Computed values

Formula, Space group, Functional, Result, experiment
CaNb2O6, "C2/m, no. 12", r2SCAN+U, E_form -3.21 eV per atom, CaNb2O6 (Pbcn): formation enthalpy -2675.2 kJ/mol (298 K)
PaOs2, "Fd-3m, no. 227", r²SCAN, B_0 258 GPa, -